Calculated properties

Formula & Symmetry & Method & Bulk modulus B$_{0}$ [GPa] \\
\hline
AlZr$_{6}$Sn & P$\bar{6}$m2, no. 187 & PBEsol & 109 \\